Calculated properties

Crystal, System, Theory, Remark, Result
"Mg–Co pair (neutral atoms, isolated)", "lowest state found, E(AB) − E(A) − E(B)", scalar-relativistic LDA, not checked against measurements, E_int at R = 0.15 Å 10941.0 eV; E_int at R = 0.2 Å 6237.0 eV; E_int at R = 0.25 Å 3956.2 eV; E_int at R = 0.3 Å 2633.9 eV; E_int at R = 0.35 Å 1768.2 eV; E_int at R = 0.4 Å 1221.6 eV
"Ca–Hg pair (neutral atoms, isolated)", "lowest state found, E(AB) − E(A) − E(B)", scalar-relativistic LDA, not checked against measurements, E_int at R = 0.3 Å 9103.6 eV; E_int at R = 0.35 Å 6117.2 eV; E_int at R = 0.4 Å 4218.6 eV; E_int at R = 0.45 Å 2983.7 eV; E_int at R = 0.5 Å 2169.1 eV; E_int at R = 0.6 Å 1223.9 eV